compound, space group, case, functional, result
(11-20) Fe5Si surface, P-3m1, film thickness 7.9 Å, PBEsol, average nearest-neighbour interatomic distance 2.379 Å; film thickness t from the outermost nuclear positions 5.931 Å; shortest interatomic distance d_min 2.364 Å
(110) BaCuBi surface, I4_1md, film thickness 5.0 Å, r2SCAN, average nearest-neighbour interatomic distance 2.832 Å; film thickness t from the outermost nuclear positions 3.653 Å; shortest interatomic distance d_min 2.581 Å
Hf3TiTe8, R-3m, "sheet, 2 layers", r²SCAN+D3(BJ), average nearest-neighbour interatomic distance 2.835 Å; vertical distance between the top and bottom atoms 10.49 Å; average interlayer spacing 6.947 Å
(10-10) MgCuSb surface, P6_3mc, film thickness 7.5 Å, r2SCAN, average nearest-neighbour interatomic distance 2.575 Å; film thickness t from the outermost nuclear positions 6.441 Å; shortest interatomic distance d_min 2.468 Å
AgSn4Se5, I4/m, "(110) surface, 6.5 Å film", r2SCAN, average nearest-neighbour interatomic distance 2.686 Å; film thickness t from the outermost nuclear positions 4.899 Å; shortest interatomic distance d_min 2.574 Å
(001) YRe4Si2 surface, P4_2/mnm, film thickness 8.2 Å, r2SCAN, average nearest-neighbour interatomic distance 2.501 Å; film thickness t from the outermost nuclear positions 6.321 Å; shortest interatomic distance d_min 2.367 Å
(010) LiVTiSe4 surface, Cm, film thickness 8.7 Å, PBEsol, average nearest-neighbour interatomic distance 2.428 Å; film thickness t from the outermost nuclear positions 7.703 Å; shortest interatomic distance d_min 2.287 Å
(110) Zr2AuZn surface, P4/mmm, film thickness 4.4 Å, r2SCAN, average nearest-neighbour interatomic distance 2.824 Å; film thickness t from the outermost nuclear positions 2.270 Å; shortest interatomic distance d_min 2.816 Å
Pb5SnSe6, Amm2, "sheet, 2 layers", r²SCAN+rVV10, average nearest-neighbour interatomic distance 2.785 Å; vertical distance between the top and bottom atoms 8.899 Å; average interlayer spacing 5.989 Å
(001) ZnInGa surface, C2/m, film thickness 6.0 Å, PBEsol, average nearest-neighbour interatomic distance 2.665 Å; film thickness t from the outermost nuclear positions 4.767 Å; shortest interatomic distance d_min 2.594 Å
(10-10) SrSn2Se3 surface, P-3m1, film thickness 7.4 Å, PBEsol, average nearest-neighbour interatomic distance 2.741 Å; film thickness t from the outermost nuclear positions 6.170 Å; shortest interatomic distance d_min 2.610 Å
ZrWSi, -, "(001) film, about 8 Å thick (on the ordered crystal's own axes), with Ta for the outermost Zr", PBEsol, average nearest-neighbour interatomic distance 2.572 Å; vertical distance between the top and bottom atoms 6.396 Å; nearest-neighbor distance between a substituted site and the rest of the film 2.629 Å
Tl5Br4I, C2/m, "(100) surface, 20.3 Å film", HSE06, average nearest-neighbour interatomic distance 3.253 Å; film thickness t from the outermost nuclear positions 18.99 Å; shortest interatomic distance d_min 3.056 Å
(11-20) Nb2CP MAX phase surface, -, film thickness 4.9 Å, r2SCAN, average nearest-neighbour interatomic distance 2.238 Å; film thickness t from the outermost nuclear positions 3.833 Å; shortest interatomic distance d_min 2.134 Å
(010) Au3GaSn surface, P2_1/m, film thickness 8.4 Å, r2SCAN, average nearest-neighbour interatomic distance 2.620 Å; film thickness t from the outermost nuclear positions 7.065 Å; shortest interatomic distance d_min 2.549 Å
(100) CaZnGa3 surface, I-4m2, film thickness 4.2 Å, r2SCAN, average nearest-neighbour interatomic distance 2.662 Å; film thickness t from the outermost nuclear positions 2.642 Å; shortest interatomic distance d_min 2.539 Å
(110) Ru4Ir4Ni surface, I4/mmm, film thickness 11.3 Å, r2SCAN, average nearest-neighbour interatomic distance 2.596 Å; film thickness t from the outermost nuclear positions 9.345 Å; shortest interatomic distance d_min 2.583 Å
(11-20) Mg4IrPtIn2 surface, P-6m2, film thickness 4.6 Å, r2SCAN, average nearest-neighbour interatomic distance 2.707 Å; film thickness t from the outermost nuclear positions 3.307 Å; shortest interatomic distance d_min 2.646 Å
Fe6Co5Ni, -, "(10-10)-oriented film, slab thickness ca. 10 Å, Miller indices {211} in the underlying cubic lattice, Ru substitution at the outermost Fe positions", PBEsol, average nearest-neighbour interatomic distance 2.355 Å; vertical distance between the top and bottom atoms 9.460 Å; nearest-neighbor distance between a substituted site and the rest of the film 2.347 Å
(100) BaZn2Sb2 surface, P4/nmm, film thickness 5.0 Å, r2SCAN, average nearest-neighbour interatomic distance 2.845 Å; film thickness t from the outermost nuclear positions 3.217 Å; shortest interatomic distance d_min 2.682 Å
NbInS2, -, "(11-20)-oriented film, about 8 Å thick, with tantalum in place of the outermost niobium", PBEsol, average nearest-neighbour interatomic distance 2.503 Å; vertical distance between the top and bottom atoms 6.959 Å; nearest-neighbor distance between a substituted site and the rest of the film 2.346 Å
(100) Zr4N3 surface, I4/mmm, film thickness 6.8 Å, r2SCAN, average nearest-neighbour interatomic distance 2.223 Å; film thickness t from the outermost nuclear positions 4.860 Å; shortest interatomic distance d_min 2.146 Å
(101) V5Cr4Ni surface, P4/mmm, film thickness 11.3 Å, r2SCAN, average nearest-neighbour interatomic distance 2.384 Å; film thickness t from the outermost nuclear positions 10.41 Å; shortest interatomic distance d_min 2.217 Å
(110) Si2CGe surface, Fmm2, film thickness 13.0 Å, r2SCAN, average nearest-neighbour interatomic distance 1.906 Å; film thickness t from the outermost nuclear positions 11.66 Å; shortest interatomic distance d_min 1.774 Å
SrAu2AgAl2, -, "(11-20)-oriented film, about 9 Å thick, with lithium in place of the outermost silver", PBEsol, average nearest-neighbour interatomic distance 2.692 Å; vertical distance between the top and bottom atoms 6.860 Å; nearest-neighbor distance between a substituted site and the rest of the film 2.847 Å
AuAg4In, -, "(100)-oriented film, film thickness ~13 Å, plane indexed on the ordered lattice, Ni replacing the outermost Ag atoms", PBEsol, average nearest-neighbour interatomic distance 2.649 Å; vertical distance between the top and bottom atoms 10.17 Å; nearest-neighbor distance between a substituted site and the rest of the film 2.532 Å
(100) La4CoTe2 surface, I4/mmm, film thickness 12.1 Å, r2SCAN, average nearest-neighbour interatomic distance 2.890 Å; film thickness t from the outermost nuclear positions 10.76 Å; shortest interatomic distance d_min 2.356 Å
(110) SrPbSe2 surface, P4/mmm, film thickness 9.2 Å, HSE06, average nearest-neighbour interatomic distance 3.055 Å; film thickness t from the outermost nuclear positions 6.203 Å; shortest interatomic distance d_min 2.963 Å
CoNiAs, Pnma, "(010) surface, 3.5 Å film", r2SCAN, average nearest-neighbour interatomic distance 2.337 Å; film thickness t from the outermost nuclear positions 2.356 Å; shortest interatomic distance d_min 2.328 Å
(11-20) YNiAl4Ge2 surface, R-3m, film thickness 6.1 Å, r2SCAN, average nearest-neighbour interatomic distance 2.487 Å; film thickness t from the outermost nuclear positions 4.492 Å; shortest interatomic distance d_min 2.363 Å
(10-11) EuCd2Sb2 surface, P-3m1, film thickness 10.7 Å, PBEsol, average nearest-neighbour interatomic distance 2.880 Å; film thickness t from the outermost nuclear positions 8.042 Å; shortest interatomic distance d_min 2.771 Å
(101) Ti2TaNi2Al5 surface, P4/mbm, film thickness 7.1 Å, r2SCAN, average nearest-neighbour interatomic distance 2.437 Å; film thickness t from the outermost nuclear positions 6.455 Å; shortest interatomic distance d_min 2.289 Å